{"compound": "TiRh5Ir4", "space_group": "C2/m", "method": "r2SCAN", "magnetic moment [μB per atom]": 0.00}
{"compound": "AsBiCs2Sn", "space_group": "Ima2", "method": "HSE06", "calculated band gap [eV]": 1.11}
{"compound": "O2Sc2Se", "space_group": "P63/mmc", "method": "r2SCAN", "V/N [Å³/atom]": 14.3}
{"compound": "IrLiMgSn", "space_group": "F-43m", "method": "r2SCAN, for the best-conducting or the mean polarisation", "lowest plasmon energy (best-conducting or mean polarization) [eV]": 3.28}
{"compound": "CaCl6Ra2", "space_group": "Immm", "method": "r2SCAN+rVV10", "density [g/cm^3]": 4.15, "ΔE vs. competing phases [meV per atom]": 56, "cohesive energy of the solid [eV per atom]": 4.35}
{"compound": "BCa2N2", "space_group": "I4/mmm", "method": "r2SCAN", "ΔE_f [eV per atom]": -1.13}
{"compound": "Rh2Sb2SnTh3", "space_group": "P3m1", "method": "r2SCAN", "density [g/cm^3]": 9.57, "ΔE vs. competing phases [meV per atom]": 24, "cohesive energy of the solid [eV per atom]": 5.69}
{"compound": "Mg2Th", "space_group": "Fd-3m", "method": "r2SCAN", "density [g/cm^3]": 5.95, "ΔE vs. competing phases [meV per atom]": 4, "cohesive energy of the solid [eV per atom]": 3.12, "density of states at the Fermi level [per eV per atom]": 0.84}
{"compound": "AlB2Tc2", "space_group": "P4/mbm", "method": "PBEsol", "ΔE_f [eV per atom]": -0.48}
{"compound": "AgGe2S4Tm", "space_group": "Cm", "method": "r2SCAN+rVV10", "remark": "4f moments left out", "magnetic moment [μB per atom]": 0.00}
{"compound": "dolomite-type B2MgO6Sn", "method": "r2SCAN+rVV10", "magnetic moment [μB per atom]": 0.00}
{"compound": "AlOTi2", "space_group": "R-3m", "method": "r2SCAN", "magnetic moment [μB per atom]": 0.00}
{"compound": "BCaO4Y", "space_group": "R32", "method": "r2SCAN", "ΔE_f [eV per atom]": -3.32}
{"compound": "Tl7Tm", "space_group": "Im-3m", "method": "r2SCAN", "density [g/cm^3]": 11.72, "ΔE vs. competing phases [meV per atom]": 44, "density of states at the Fermi level [per eV per atom]": 0.33}
{"compound": "B2CsO6Ta", "space_group": "P-62m", "method": "r2SCAN", "compression modulus [GPa]": 119}
{"compound": "LiTe2Tl", "space_group": "I-42d", "method": "r2SCAN+rVV10", "ΔE_f [eV per atom]": -0.52}
{"compound": "Ac3Te4", "space_group": "I-43d", "method": "r2SCAN", "ΔE_f [eV per atom]": -1.87}
{"compound": "BiCl3", "space_group": "P63/m", "method": "r2SCAN", "highest hole effective mass in any crystal direction [mₑ]": 3.13, "splitting between the top two valence bands at the VBM [eV]": 0.00, "closest approach in energy of the next band to the lowest conduction band in the vicinity of the CBM [eV]": 0.34, "smallest energy separation to the next band among states near the valence band maximum [eV]": 0.00, "r2SCAN limited electron DOS effective mass [mₑ]": 1.69}
{"compound": "C3ClSY3", "space_group": "C2/m", "system": "wavelength: 633, thickness: 10", "method": "r2SCAN+rVV10, for the best-conducting or the mean polarisation", "lowest plasmon energy (best-conducting or mean polarization) [eV]": 3.12}
{"compound": "F2SZr", "space_group": "C2/m", "method": "HSE06", "calculated band gap [eV]": 3.27}
{"compound": "O4Pd3Tl", "space_group": "Fm-3m", "method": "r2SCAN", "ε_s": 28.4}
{"compound": "PVZr", "space_group": "Pnma", "method": "r2SCAN", "signed spin polarisation of the current (majority +, minority −) [%]": 0.0, "minimum directional plasma frequency [eV]": 2.49, "largest principal plasma frequency [eV]": 2.84, "product of bulk resistivity and electron mean free path [10⁻¹⁶ Ω m²]": 22.5, "minimum ρλ over the transport axes [10⁻¹⁶ Ω m²]": 20.0, "worst-axis ρλ product [10⁻¹⁶ Ω m²]": 26.5}
{"compound": "Rb3Sn2O3Br", "space_group": "P-3m1", "method": "HSE06", "calculated E_g^dir [eV]": 3.15}
{"compound": "Th2AlH5", "space_group": "I4/mcm", "method": "r2SCAN+rVV10", "calculated band gap [eV]": 0.00}
{"compound": "CaPt2Sc", "space_group": "Fm-3m", "system": "wavelength: 633, thickness: 10", "method": "PBEsol, from the optical spectrum", "free-carrier plasma frequency ω_p [eV]": 6.62}
{"compound": "N2NbZr", "space_group": "R-3m", "method": "r2SCAN", "density [g/cm^3]": 7.76, "ΔE vs. competing phases [meV per atom]": 100, "density of states at the Fermi level [per eV per atom]": 0.35}
{"compound": "AsO4Sb", "space_group": "P21/m", "method": "HSE06", "calculated band gap [eV]": 4.51}
{"compound": "CLiNS", "space_group": "C2/m", "method": "r2SCAN+rVV10", "calculated band gap [eV]": 4.36}
{"compound": "Li4MgSb", "space_group": "P6/mmm", "method": "PBEsol", "magnetic moment [μB per atom]": 0.00}
{"compound": "BLi5Pt3", "space_group": "P-62m", "method": "r2SCAN", "E_p,mid/E_p,max of the three principal plasma energies": 0.42}
{"compound": "BDy3O9W", "space_group": "P63", "method": "r2SCAN", "remark": "without LO-TO splitting", "highest phonon wavenumber at q = 0 (without LO–TO splitting) [cm^-1]": 1346}
{"compound": "Al2Ga2La", "space_group": "I4/mmm", "method": "r2SCAN", "smallest principal value of the phonon-limited resistivity tensor at 300 K [μΩ-cm]": 15.91, "ratio of the largest to the smallest principal resistivity": 1.55, "electrical resistivity due to phonon scattering at 77 K, calculated with Ziman's formula and the r2SCAN functional [μΩ-cm]": 3.44, "r2SCAN phonon-limited TCR at 300 K [% per K]": 0.36, "Drude mean free time of electrons at 300 K from the r2SCAN functional [fs]": 8.4, "unscreened plasma frequency ω_p from the r²SCAN functional [eV]": 5.28}